Computed values

Mo<sub>3</sub>CoN<sub>4</sub> (space group P-3m1, No. 164) by DFT-PBE => volume 10 Å3/atom